Compound, Case, Theory, Remark, Result
monolayer boron phosphide on a polar monolayer of CuInP2Se6, "2×2 on 1×1 cells, the polar layer strained to fit, the polar layer's dipole towards boron phosphide, which lies on its side with the Cu", HSE06-D3(BJ) on r2SCAN+rVV10 geometries, not checked against measurements, electric potential of the vacuum above relative to the vacuum below 0.474 V
subsurface interstitial H under the stepped Rh(211) surface, "the most weakly bound atom of an adsorbed layer of 15.5 H atoms/nm² (11 per cell), with the others left on the surface, most stable site 2.15 to 4.3 Å deep", rev-vdW-DF2, -, "vibrational wavenumber of H in the frozen host (lowest of its three modes) 588 1/cm; second lowest of the three H normal-mode frequencies in a rigid host 597 1/cm; H vibrational frequency (highest of three modes, frozen lattice) 619 1/cm"
B1 MgO, "Zr_Mg, charge +1, spin 1/2, about D4h symmetry", r2SCAN on HSE06 geometries, -, total spin-up minus spin-down population of the Mg atoms 0.05 electrons; total spin-up minus spin-down population of the O atoms 0.27 electrons; total spin-up minus spin-down population of the Zr atoms 0.68 electrons
BH3* dissociation to BH2* + H* on I/Mo(110) with 6.2 I atoms/nm², lateral cell area: 1.12 nm², RPBE//rev-vdW-DF2, any barrier to entering the layer is left out, ETS − E(gas-phase reactant) -1.11 eV
"bare cubic TaN(100), distorted", "C atom (bonded to H and 2 C, and to Ta of the surface; C-C 1.36 to 1.47 Å, C-surface Ta 2.85 Å; one of 2 alike) of intact adsorbed MgCp2, coverage 0.65 per nm²", r2SCAN ΔSCF on r2SCAN+rVV10 geometries, "its lab check passed, but had no case like this; the thin slab distorts; the surface is metastable, as it has a lower form; partly dissociated, with a bond stretched by over 18%; the slab is probably too thin, so it may be 0.4 eV off", "C 1s BE (vs. EF, one-point calibration to experiment) 284.57 eV"
amorphous In-Ga-Zn oxide (In:Ga:Zn = 1:4:1), "O atom (bonded to 3 Ga; 3.87 Å from the defect) at interstitial H (charge -1; as a hydroxyl; nearest metals Ga at 2.4 Å, Ga at 2.7 Å, In at 2.8 Å, In at 3.0 Å and Ga at 3.1 Å)", HSE06 on r2SCAN geometries, "such values missed their lab check; a learned potential made the glass; metals trap two of the electrons, and in HSE06 such forms are almost never as stable as charge +1", ¹⁷O NMR quadrupolar coupling parameter C_Q 5.12 MHz
Hf0.75Zr0.25O2 (polar orthorhombic Pca2₁) doped with Y on 12.5% of the cation sublattice and charge-balanced by vacancies on 3.12% of O sites, "stress-free, single Hf21Zr7Y4O62 special quasirandom structure, lowest-barrier path found without constraints for polarization reversal in 32 formula units", HSE06 on r2SCAN+rVV10 geometries, not checked against measurements; its saddle is one of uniform reversal, energy barrier for polarization reversal 30.6 meV per formula unit
"Ge(110), with one H on each top Ge atom, after adsorbing 1.5 HCl per nm²", 1.36 nm² cell, r2SCAN+rVV10, "a rebuilt layer, which a real surface needn't reach", number of broken back bonds per cell 2
reaction RuCp2* → Ru(Cp)* + (Cp)* on Al/Ru-terminated RuAl(110), -, r2SCAN+rVV10//rev-vdW-DF2, "the same calculation in rev-vdW-DF2 missed its lab check; the path may rise further; only an estimate, as no saddle converged; the slab's lower magnetic state isn't used", activation energy from the adsorbed reactant 1.76 eV; ETS − E(gas-phase reactant) 0.76 eV
P42/nmc tetragonal ZrO2:N (3.12% of anion sites) with charge-compensating V_O (1.56% of O sites), "epitaxially matched to polar-phase (111) at -2% in-plane biaxial strain, oriented to minimize its own energy, Zr32O61N2 cell", HSE06 on r2SCAN+rVV10 geometries, not checked against measurements, "ΔE_HOMO relative to the polar Pca2_1 film, aligned at the anions 0.26 eV; lowest unoccupied level relative to that of the polar Pca21 film, aligned at the anions 0.48 eV"
(0001) surface of β-Si3N4 covered with NH2 (6.0 nm⁻²) and NH (6.0 nm⁻²), "reaction N-H* + Zr(OMe)4 → N-Zr(OMe)3* + MeOH (first ligand exchange), lateral cell size 1.50 nm²", rev-vdW-DF2//r2SCAN+rVV10, not checked against measurements, adsorption energy E_ads of the reactant (negative = exothermic) -0.99 eV; E(separated products) − E(separated reactants) 0.31 eV; overall reaction energy at the most favourable site found (isolated reactants → isolated products) -0.20 eV; pre-desorption reaction energy E_rxn (vs. separated reactants) -0.54 eV; energy change on desorption of the product molecule (adsorbed → gas) 0.85 eV
O vacancy near the interface of SiO2 deposited on the polar faces of Al0.25Ga0.75N, "3.0 Å into the amorphous SiO2 from interface 1, the metal face, (0001), of Al0.25Ga0.75N against SiO2, total charge +1, reaction: Si-H-Si → Si-Si + H on a nearby anion", r2SCAN + harmonic transition-state theory, one path at one site in one model; only H's modes are counted; no tunnelling; not checked against measurements, kH/kD for the forward reaction at 125 °C 2.1; kH/kD for the forward reaction at 400 °C 1.7; factor by which the reverse reaction is faster with hydrogen than with deuterium at 125 °C 4.3; factor by which the reverse reaction is faster with hydrogen than with deuterium at 400 °C 2.5
"(B, Lu)-codoped AlN in the rocksalt structure (4.17% and 4.17% of cation sites, respectively)", "zero external stress, random alloy modelled by one Al44B2Lu2N48 SQS", DFT-LDA, not checked against measurements, cell length a 4.055 Å
Ni at the (11-21)[1-100] symmetric tilt grain boundary in hcp Ru, "substituting for Ru, 1.19 solute atoms per nm²", r2SCAN meta-GGA, -, "minimum Ni-Ru distance 2.51 Å; Bader charge of the Ni solute 0.02 e; Δδn (normal expansion, relative to clean GB) -0.02 Å"
adsorbate-free Al(111) surface, "ordered monolayer of the amine C12H27N (R-NH2 → RNH2*, R = dodecyl), surface density 4.84 molecules per nm², 1 in each cell", BEEF-vdW on rev-vdW-DF2 geometries, not checked against measurements, Φ_bare 4.32 eV
a-In-Zn-O (cation ratio In:Zn = 1:2), "O atom (bonded to 2 In and 2 Zn; 3.94 Å from the defect) at interstitial H (charge -1; as a hydroxyl; nearest metals Zn at 2.5 Å, Zn at 2.6 Å, Zn at 2.6 Å, In at 2.7 Å and In at 2.7 Å)", r2SCAN meta-GGA, "not checked against measurements; a learned potential made the glass; it may ionize in a larger cell; metals trap two of the electrons, and in HSE06 such forms are almost never as stable as charge +1; includes a lasting rearrangement of the glass; without the cell's charged background, about 0.2 eV higher per unit of positive charge; with the core hole its sign may differ", O 1s BE shift (initial state only) vs. mean O BE of the defect-free film -0.06 eV; initial-state ΔBE(O 1s) vs. the same atom without the defect 0.17 eV
a-In–Ga–Zn–O with cation ratio In:Ga:Zn = 2:1:3, "Zn atom (bonded to 5 O; 3.51 Å from the defect) at an O vacancy (charge 0; the missing O was bonded to 2 In and 1 Zn; nearest metals In at 1.7 Å, In at 2.2 Å, Zn at 2.4 Å, In at 3.0 Å and In at 3.1 Å)", r2SCAN meta-GGA, not checked against measurements; a learned potential made the glass; with the core hole its sign may differ, Zn 1s BE shift (initial state only) vs. mean Zn BE of the defect-free film -0.52 eV; initial-state ΔBE(Zn 1s) vs. the same atom without the defect 0.06 eV
a-In–Ga–Zn–O with cation ratio In:Ga:Zn = 2:1:1, "Ga atom (with a share of the trapped electrons; neighbours O at 1.88, 1.91 and 2.06 Å; nearest metal In at 2.65 Å; 1.59 Å from the defect) at an O vacancy with one H 2.9 Å away (charge -1; as H on metal; the missing O was bonded to 2 In, 1 Ga and 1 Zn; the metals nearest to the vacant site are Ga at 1.6 Å, In at 1.9 Å, Zn at 2.3 Å, In at 2.3 Å and Zn at 3.0 Å)", LAK ΔSCF on r2SCAN geometries, "not checked against measurements; a learned potential made the glass; it may ionize in a larger cell; metals trap two of the electrons, and in HSE06 such forms are almost never as stable as charge +1; without the cell's charged background, about 0.2 eV higher per unit of positive charge", Ga 2p binding energy relative to the average for gallium in the defect-free film -0.43 eV
H_i in a-In-Si-O (In:Si = 14:1), "152-atom model no. 5, EF = E_CBM, chemical potential from ½H2", r2SCAN meta-GGA, "a learned potential made the glass; the activation energy is too high, to judge by measurements on In-Ga-Zn oxides", "E_form,min + E_mig (long-range), charge +1 -0.48 eV"
a-Ga-Zn-O (cation ratio Ga:Zn = 5:1), "Ga atom (bonded to 4 O; 2.39 Å from the defect) at interstitial H (charge +1; as a hydroxyl; nearest metals Ga at 2.4 Å, Zn at 2.6 Å, Ga at 2.6 Å, Zn at 3.1 Å and Ga at 3.1 Å)", r2SCAN meta-GGA, such values missed their lab check; a learned potential made the glass; includes a lasting rearrangement of the glass, C_Q (e²qQ/h) of ⁷¹Ga 27.7 MHz; electric-field-gradient (EFG) asymmetry η 0.31
HfO2 (polar orthorhombic Pca2₁) doped with Gd on 6.25% of the cation sublattice and charge-balanced by vacancies on 1.56% of O sites, "ε = -3% (biaxial), (111) film, Hf30Gd2O63 SQS supercell, uniform P reversal, spacer and polar layers trading places", r2SCAN meta-GGA, not checked against measurements, "relative energy of the reversed state (initial state = 0, dopants not redistributed) 20.6 meV per formula unit; spontaneous polarisation along c, taken as half the switched charge 52.3 μC cm⁻²"
the reaction AlH3Cl* → AlH2Cl* + H* on Al-terminated Ni2Al3(10-11), -, rev-vdW-DF2, this method puts whole depositions too far uphill, "energy change of the surface reaction, each species adsorbed on its own -0.08 eV"
the reaction CH3NHCH2CH2N(CH3)CH3* → CH3N(CH3)CH2CH2NCH3* + H* on Al-terminated NiAl(100), -, optB88-vdW//rev-vdW-DF2, the same calculation in rev-vdW-DF2 missed its lab check, activation energy from the adsorbed reactant 0.70 eV; ETS − E(gas-phase reactant) -1.46 eV
α-cristobalite SiO2(101) slab with 4.9 single Si–OH groups per square nanometer of surface, "reaction Si-O-H* + Zr(NMe2)4 → Si-O-Zr(NMe2)3* + HNMe2 (next cycle's ligand exchange; following O-H* + SiCl4 → O-SiCl3* + HCl and then O-SiCl3* + H2O → O-SiCl2(OH)* + HCl and then O-SiCl2(OH)* + H2O → O-SiCl(OH)2* + HCl and then O-SiCl(OH)2* + H2O → O-Si(OH)3* + HCl; the grafted Si is bonded to one O of the surface), lateral cell size 1.63 nm²", HSE06-D3(BJ)//r2SCAN+rVV10 with a ωB97M-V cluster correction, not checked against measurements, adsorption energy E_ads of the reactant (negative = exothermic) -1.54 eV; E(separated products) − E(separated reactants) -1.48 eV; pre-desorption reaction energy E_rxn (vs. separated reactants) -2.21 eV; energy change on desorption of the product molecule (adsorbed → gas) 0.73 eV